Simulation summary

Within r2SCAN, the (110) surface plane of tetragonal Ru3Ta5 [P4/mmm, tetragonal] (6.7 Å slab) is found to have a surface formation energy of 2.6 J/m². A neutral native tungsten interstitial in tetragonal WCs2ClBr5 [I4mm, tetragonal] (36-atom supercell) was studied in HSE06, where its density of states N(E) averaged over approximately E_F ± 0.4 eV equals 0.429 states/eV per atom. Within OFR2, osmium at the iron position in trigonal FeRuSrO6 [P312, trigonal] (1 out of 6) (remark: doubtful: it includes the strain energy of another functional's geometry) is found to have a ΔE_sub of 0.3 eV. Within PBEsol, rhombohedral Sn2AuPd3Sb6 [R-3, rhombohedral] is found to have a density of states N(E) averaged over approximately E_F ± 0.4 eV of 0.454 states/eV per atom. Antimony at the arsenic position in monoclinic AlGa2PAs2 [Cm, monoclinic] (1 out of 10) was studied in r2SCAN, where its ΔE_sub equals 0.8 eV. Within PBEsol+DMFT, cubic Co2TiSc [Fm-3m, cubic] is found to have a largest long-lived d-shell local moment in the paramagnetic state of 0.327 μB, a largest instantaneous d-electron local moment of 1.622 μB and a quasiparticle mass enhancement 1/Z of 1.517. rhombohedral SnCuAu2 [R3m, rhombohedral] was studied in LDA, where its density of states N(E) averaged over approximately E_F ± 0.4 eV equals 0.340 states/eV per atom. Within PET-MAD-S 1.6 (machine-learned potential), Be3ZnTeS3 [R3m] is found to have a shear modulus (VRH average) of 48.78 GPa, a Hill-averaged Young's modulus of 121.0 GPa, a maximum zone-centre vibrational frequency of the computational cell of 596.1 cm-1, a mixing energy relative to Be3ZnTe4 and Be3ZnS4 in the P-43m structure of 77.95 meV per atom, a ν_VRH of 0.240 and an aggregate compressional wave velocity V_P of 6.173 km/s.